DFT (PBEsol) predicts that Zn₂CaP₂ (P3̄m1) (under biaxial strain of +1.5% in the (112̄0) plane, other dimensions fixed) has a lowest optical phonon at the zone centre (negative if imaginary) of 86.19 cm⁻¹.